First-principles data

Crystal & Space group & Case & Method & Remark & Result \\
\hline
monoclinic ZrO$_{2}$ & P2$_{1}$/c & defect pair of a Ti substitutional on Zr and a Mg substitutional on Zr, charge -1, spin 1/2, about C1 symmetry, nucleus: O with 1 Mg at 2.17 Å and 2 Zr at 2.21 to 2.26 Å, with the most spin & r2SCAN on HSE06 geometries & this charge is never the stable one; in a test radical the isotropic part was over 25% off the all-electron value & isotropic ¹⁷O hyperfine constant A$_{iso}$ -90.2 MHz; ¹⁷O anisotropic HFCC A$_{aniso}$ (A∥ = A$_{iso}$ + 2A_aniso) -116 MHz \\
monoclinic HfO$_{2}$ & P2$_{1}$/c & defect pair of H at an interstitial site and a Ba substitutional on Hf, charge 0, spin 1/2, about C1 symmetry, nucleus: O with 3 Hf at 2.00 to 2.88 Å, 1 O at 2.04 Å and 1 Ba at 2.44 Å, 2.04 Å from the atom with the most spin & r2SCAN on HSE06 geometries & this charge is never the stable one; in a test radical the isotropic part was over 25% off the all-electron value & isotropic ¹⁷O hyperfine constant A$_{iso}$ -85.8 MHz; ¹⁷O anisotropic HFCC A$_{aniso}$ (A∥ = A$_{iso}$ + 2A_aniso) -70.3 MHz \\
ordered Hf$_{0.5}$Zr$_{0.5}$O$_{2}$ & Pc & defect pair of a Ta substitutional on Hf and a Mg substitutional on Hf, polar orthorhombic phase, Hf and Zr in alternate (001) planes, charge -2, spin 1/2, about C1 symmetry, nucleus: O with 1 Ta at 2.05 Å, 1 Zr at 2.13 Å and 1 Hf at 2.16 Å, 2.05 Å from the atom with the most spin & PBEsol on HSE06 geometries & - & isotropic ¹⁷O hyperfine constant A$_{iso}$ 4.11 MHz; ¹⁷O anisotropic HFCC A$_{aniso}$ (A∥ = A$_{iso}$ + 2A_aniso) -2.43 MHz; ¹⁷O nuclear quadrupole coupling e²Qq/h 2.21 MHz; Voronoi spin population of the atom 0.035 electrons \\
beta-Ga$_{2}$O$_{3}$ & - & defect pair of a Mg substitutional on Ga and a Fe substitutional on Ga, charge 0, spin 2, on the Ga site with 6 O at a mean 2.00 Å and the Ga site with 6 O at a mean 2.00 Å, about C1 symmetry, nucleus: O with 3 Ga at 1.86 to 2.07 Å and 1 Fe at 2.10 Å, 2.1 Å from the atom with the most spin & r2SCAN on HSE06 geometries & in a test radical the isotropic part was over 25% off the all-electron value & isotropic ¹⁷O hyperfine constant A$_{iso}$ -14.8 MHz; ¹⁷O anisotropic HFCC A$_{aniso}$ (A∥ = A$_{iso}$ + 2A_aniso) -4.60 MHz \\
α-quartz GeO$_{2}$ & - & defect pair of a N substitutional on O and an Al substitutional on Ge, charge +1, spin 1/2, about C1 symmetry, nucleus: O with 1 Al at 1.70 Å and 1 Ge at 1.71 Å, 2.56 Å from the atom with the most spin & PBEsol on HSE06 geometries & - & isotropic ¹⁷O hyperfine constant A$_{iso}$ -20.6 MHz; ¹⁷O anisotropic HFCC A$_{aniso}$ (A∥ = A$_{iso}$ + 2A_aniso) -3.01 MHz; ¹⁷O nuclear quadrupole coupling e²Qq/h -5.31 MHz; Voronoi spin population of the atom 0.021 electrons \\
MgO & Fm-3m & Na on Mg's site next to Ti on Mg's site, charge 0, spin 1/2, about Cs symmetry, nucleus: O with 1 Ti at 1.98 Å, 4 Mg at 2.04 to 2.22 Å and 1 Na at 2.24 Å, 1.98 Å from the atom with the most spin & PBEsol on HSE06 geometries & - & isotropic ¹⁷O hyperfine constant A$_{iso}$ 2.46 MHz; ¹⁷O anisotropic HFCC A$_{aniso}$ (A∥ = A$_{iso}$ + 2A_aniso) 0.64 MHz; ¹⁷O nuclear quadrupole coupling e²Qq/h 1.06 MHz; Voronoi spin population of the atom -0.004 electrons \\
tetragonal SrTiO3 & I4/mcm & Cr on Ti's site, charge 0, spin 1, about C1 symmetry, nucleus: O with 1 Cr at 1.80 Å, 1 Ti at 2.14 Å and 4 Sr at 2.71 to 2.80 Å, 1.8 Å from the atom with the most spin & r2SCAN on HSE06 geometries & some of the distortion may be the host's own; in a test radical the isotropic part was over 25% off the all-electron value & isotropic ¹⁷O hyperfine constant A$_{iso}$ 1.67 MHz; ¹⁷O anisotropic HFCC A$_{aniso}$ (A∥ = A$_{iso}$ + 2A_aniso) -6.91 MHz \\
α-Al$_{2}$O$_{3}$ & R$\bar{3}$c & defect pair of a Zn substitutional on Al and a Zn substitutional on Al, charge -1, spin 1/2, about C1 symmetry, nucleus: O with 3 Al at 1.83 to 1.96 Å and 1 Zn at 2.14 Å, 2.48 Å from the atom with the most spin & DD-PBE0 on HSE06 geometries & HSE06, which gave the structure, may spread the hole too far & isotropic ¹⁷O hyperfine constant A$_{iso}$ -21.3 MHz; ¹⁷O anisotropic HFCC A$_{aniso}$ (A∥ = A$_{iso}$ + 2A_aniso) -20.7 MHz; ¹⁷O nuclear quadrupole coupling e²Qq/h 2.17 MHz; Voronoi spin population of the atom 0.119 electrons \\